Calculated properties

formula  space group  system  method  remark  result
diffusion of subsurface F toward the Al-terminated θ-CuAl2(001) surface  -  1.4 × 10¹⁴ F atoms/cm², migration from the most favorable site 2.15–5 Å deep to the most favorable one no deeper than 2.15 Å  BEEF-vdW + harmonic transition-state theory on rescaled rev-vdW-DF2 geometries and vibrations  not checked against measurements  decimal logarithm of the rate constant k in reciprocal seconds at 200 °C 6.1; decimal logarithm of the rate constant k in reciprocal seconds at 300 °C 7.3; decimal logarithm of the rate constant k in reciprocal seconds at 400 °C 8.1
bare monoclinic ZrO2(-111)  -  surface Zr atom (bonded to 6 O, and to N of the adsorbate; 0.9 Å below the adsorbate-free surface's top heavy atom; one of 2 alike) beside intact adsorbed Ti(NMe2)4, coverage 0.75 per nm²  PBEsol ΔSCF on r²SCAN+rVV10 geometries  its lab check passed, but had no case like this; its calibration, in a metal, may not carry over; less sure for a transition metal in a compound  Zr 3d5/2 BE (vs. E_vac of the adsorbate-free surface, one-point calibration to experiment) 186.11 eV
low-density a-InGaZnO4 (ρ = 4.75 g/cm³)  -  O atom (bonded to 2 Ga and 1 Zn; 3.04 Å from the defect) at interstitial H (charge -1; as a hydroxyl; nearest metals Zn at 2.6 Å, Zn at 2.7 Å, In at 3.0 Å, Ga at 3.5 Å and In at 3.8 Å)  HSE06 on r²SCAN geometries  such values missed their lab check; a learned potential made the glass; the structure isn't a minimum in HSE06; metals trap two of the electrons, and in HSE06 such forms are almost never as stable as charge +1; includes a lasting rearrangement of the glass  ¹⁷O C_Q 5.58 MHz
the gas-phase abstraction Nb(CH3O)5 + NH2 → Nb(CH3O)4(HCHO) + NH3  -  -  transition-state theory with Eckart tunneling on ωB97M-V//ωB97X-D3(BJ)  not checked against measurements; overstated, as the saddle lies below the reactants  log10 P_rxn (per collision, T = 100 °C, high-pressure limit) -3.0; log10 P_rxn (per collision, T = 200 °C, high-pressure limit) -3.4; log10 P_rxn (per collision, T = 300 °C, high-pressure limit) -3.6; log10 P_rxn (per collision, T = 400 °C, high-pressure limit) -3.8
GaF3 (bulk)  R-3c  etch reaction GaF3(s) + 3 CF3COOH(g) → Ga(CF3COO)3(g) + 3 HF(g)  RPBE//r²SCAN+rVV10  only r2SCAN+rVV10 has a lab check's verdict  ΔE_overall per atom removed 1.19 eV
cyclo[CH2CH2CH2CH2CH2] adsorbed on Mo/Si-terminated tetragonal MoSi2(110)  -  -  rev-vdW-DF2  this method missed its lab check on binding energies  adsorption free energy in the harmonic approximation at 200 °C and 10 Pa 0.54 eV; adsorption free energy in the harmonic approximation at 300 °C and 10 Pa 0.78 eV; adsorption free energy in the harmonic approximation at 400 °C and 10 Pa 1.02 eV
Si0.5Ge0.5(100)-(2×1):H (one H per dimer atom)  -  etch step (*Ge)(*Si)(*SiH)GeH + HF(g) → (*Ge)(*SiH)GeHF + *SiH (HF breaking the Ge-Si back bond), Ge bound before reaction to one H (1.54 Å), two Si (2.40 and 2.46 Å) and another Ge (2.44 Å), of which the 2.40 Å bond breaks, 1.22 nm² in-plane cell  RPBE//r²SCAN+rVV10  not checked against measurements; one random arrangement of the alloy  energy of adsorption before reaction (negative = favourable) 0.04 eV; energy of reaction (infinitely separated reactants to product) 0.52 eV
A-type La2O3  -  strontium substitutional on lanthanum neighboring a vacant oxygen site, charge -1, on the O site with 6 La at 2.73 Å, atom: Sr with 6 O at 2.42 to 2.88 Å, part of the defect  PBEsol ΔSCF on r²SCAN geometries  such values missed their lab check, which had only other elements  Sr 3d core-level shift with respect to Sr_La in the -1 charge state -0.35 eV
reactant complex of the gas-phase ligand exchange Ni(Me-amd)2 + AlH3 → NiH(Me-amd) + AlH2(Me-amd)  -  singlet; Me-amd: N,N'-dimethylacetamidinate  r²SCAN-D4//ωB97X-D3(BJ)  not checked against measurements; spin-contaminated  enthalpy change from the free reactants at 298 K -144.0 kJ mol⁻¹
W_Ga-H complex near the a-HfO2/a-InGaZnO4 interface  -  a-InGaZnO4 side of interface 1, d = 6.1 Å  TASK  one site in one model; one charge is only metastable; the glass itself may hold the carrier; includes a wider rearrangement of the stack; an unsure charge correction; not checked against measurements  (+4/+3) charge transition level above the a-InGaZnO4 VBM 2.84 eV; (+4/+2) charge transition level above the a-InGaZnO4 VBM 2.60 eV
rutile TiO2 with 1 Ti replaced by Ga and 1 O by Cl in a supercell of 16 formula units  -  most stable ordering identified (Cm), optimized at zero stress, undistorted rutile axes labeled so that a ≤ b  r²SCAN+rVV10  not checked against measurements; the rutile cell can't hold a distortion that may lower it  unit cell parameter a 4.633 Å; cell parameter along the b axis 4.633 Å; c-axis length 2.963 Å; formula unit volume V_fu 31.78 Å^3; largest deviation of α, β or γ from 90° 1.9 deg
a free-standing (001) film of 6 cation layers cut from monoclinic (P21/c) Hf0.5Zr0.5O2  -  Hf and Zr in alternate planes, 2×1 cell, bare, doped with 1 Ge for Hf per 53 Å² cell, dopants in the second cation layer at the face with the lower vacuum level before doping  r²SCAN on r²SCAN+rVV10 geometries  not checked against measurements  dopant solution energy (source: rutile GeO2, sink: monoclinic HfO2) 0.506 eV per Ge; doping-induced shift in the vacuum-level offset (high-E_vac side minus low-E_vac side, as assigned before doping) -0.12 eV